constrained RPA (on PBEsol's bands without spin) predicts that Li2CuO2 (Immm) has a constrained-RPA on-site interaction U for the frontier d manifold of 3.5 eV, a correlation strength U/W of the frontier d bands from constrained RPA of 3.14 and an ion-to-ion electron-transfer cost over the orbitals' spread due to hopping of 4.31.